First-principles data

When Au2Y (I4/mmm, no. 139) ((100)-oriented single crystal, current direction [010], completely diffuse boundary scattering at the surfaces) is calculated with r²SCAN + a Boltzmann size-effect model (remark: not checked against measurements; its bulk resistivity comes from a calculation that missed its lab check), the thin-film resistivity at 295 K and 5 nm thickness is 26.0 uOhm cm, the thin-film resistivity at 295 K and 10 nm thickness is 19.2 uOhm cm and the thin-film resistivity at 295 K and 20 nm thickness is 15.5 uOhm cm.
When the gas-phase ion-pair formation e⁻ + SiH2Me → SiH2⁻ + CH3⁺ + e⁻ is calculated with r²SCAN-D4//ωB97X-D3(BJ) (remark: not checked against measurements), the thermochemical threshold at 0 K is 11.70 eV.
When CHCO(ads) → CH(ads) + CO(ads) on Mo(321) is calculated with optB88-vdW//rev-vdW-DF2 (remark: not checked against measurements), the reaction energy with each species adsorbed separately is -0.02 eV.
When the gas-phase dissociative electron attachment e⁻ + Sc(MeCp)2 → Sc(MeCp) + MeCp⁻ is calculated with B2GP-PLYP-D3(BJ)//ωB97X-D3(BJ) (remark: not checked against measurements), the thermochemical threshold at 0 K is 2.94 eV.
We ran a collision-limit estimate on ωB97M-V//PBE0-D3(BJ) on the gas-phase reaction ZrCl4 → ZrCl3 + Cl (remark: not checked against measurements) and found that its maximum possible log10 k∞ at 200 °C, k∞ in s⁻¹ is -34.9, its maximum possible log10 k∞ at 300 °C, k∞ in s⁻¹ is -25.8 and its maximum possible log10 k∞ at 400 °C, k∞ in s⁻¹ is -19.4.
We ran ωB97M-V//r²SCAN+rVV10 on benzaldehyde adsorbed on bare α-MoO3(010) (coverage 0.77 per nm², intact) and found that its adsorption energy (negative if bound) is -0.51 eV.
We ran DFT-LDA on Ni-doped tetragonal (P42/nmc) ZrO2 with Ni on 6.25% of cation sites and compensating vacancies on 3.12% of O sites (stress-free, Zr30Ni2O62 SQS supercell, one configuration) (remark: not checked against measurements) and found that its mean high-frequency relative permittivity is 5.66.
When the gas-phase reaction AlMe2(Me-amd) → AlMe(Me-amd) + Me (Me-amd: N,N'-dimethylacetamidinato) is calculated with a collision-limit estimate on ωB97M-V//PBE0-D3(BJ) (remark: not checked against measurements), the maximum possible log10 k∞ at 200 °C, k∞ in s⁻¹ is -22.4, the maximum possible log10 k∞ at 300 °C, k∞ in s⁻¹ is -15.3 and the maximum possible log10 k∞ at 400 °C, k∞ in s⁻¹ is -10.3.
When an In atom (bonded to 6 O at 2.06 to 2.43 Å) (the higher in coupling of 2 such) in amorphous InGaZnO_x (In/Ga/Zn molar ratio 4/1/1) (defect-free, melt-quenched sample 3) is calculated with r2SCAN meta-GGA (remark: such values missed their lab check, which had only other elements; a learned potential made the glass), the ¹¹⁵In NMR quadrupolar coupling parameter C_Q is 317 MHz and the EFG asymmetry parameter η is 0.78.
We ran r²SCAN+rVV10 on the reaction C (second layer) + Si (top layer) → C (top layer) + Si (second layer) (direct exchange between the top two layers; the two bonded atoms swap places directly, with no adatom or vacancy to help) on clean Si(001)-(2×1) under −3.0% biaxial strain (in-plane supercell area 2.22 nm²) (remark: not checked against measurements; a bare dimer is flat rather than buckled in some state) and found that its reaction barrier is 2.68 eV and its reverse activation energy is 2.82 eV.
We ran PBEsol + Boltzmann transport with a constant mean free path on NiPZr4 (P4/mcc, no. 124) (r2SCAN lattice parameters and atomic positions) (remark: the same calculation in r2SCAN missed its lab check) and found that its ordinary Hall coefficient for B ∥ a and ω_cτ ≪ 1 at 295 K (R_H < 0 for electrons) is 4.54 ×10⁻¹⁰ m³/C, its ordinary Hall coefficient R_0 in the low-field limit (T = 295 K, H ∥ c, negative for electrons) is -3.05 ×10⁻¹⁰ m³/C and its direction-averaged initial slope dρ_H/dB of the ordinary Hall resistivity at 295 K (negative if electron-like) is 2.01 ×10⁻¹⁰ m³/C.
When copper on the silicon site (CuSi) in sinoite (N2OSi2) (charge +1, spin 2, about C1 symmetry, nucleus: O with 1 Si at 1.61 Å and 1 Cu at 1.78 Å, 1.78 Å from the atom with the most spin) is calculated with PBEsol on HSE06 geometries (remark: the sign means little, as η is near 1), the quadrupolar coupling constant χ of oxygen-17 is -3.17 MHz.
We ran ωB97M-V//ωB97X-D3(BJ) on electron-impact cracking of Ta(OH)3 gas to Ta(OH)2⁺ + OH + 2e⁻ (remark: not checked against measurements; a ground state's spin is unsure) and found that its thermochemical threshold at 0 K is 12.31 eV.
We ran r2SCAN meta-GGA on an O atom (bonded to 2 In, 1 Ga and 1 Zn; 3.79 Å from the defect) at an O vacancy holding one H (charge +1; as H on metal; the missing O was bonded to 1 In, 1 Ga and 1 Zn; nearest metals Zn at 1.7 Å, Ga at 2.0 Å, In at 2.6 Å, Ga at 3.1 Å and Ga at 3.2 Å) in amorphous InGaZnO_x (In/Ga/Zn molar ratio 1/3/2) (remark: such values missed their lab check; a learned potential made the glass; the sign means little, as η is near 1) and found that its C_Q(¹⁷O) is 2.98 MHz and its EFG asymmetry parameter η is 0.92.
We ran HSE06 hybrid DFT on V_O + 2 F near the a-HfO2/a-InGaZn4O7 interface (a-HfO2 side of interface 1, d = 0.2 Å) (remark: one site in one model) and found that its net magnetic moment (spin only) in charge state 0 is 0.00 Bohr magnetons.
We ran r2SCAN meta-GGA on aluminum in an interstitial position (Al_{i}) in monoclinic HfO2 (P2_1/c, no. 14) (remark: this charge state isn't settled) and found that its Bader charge of the Al atom in charge state -1 is 1.74 e.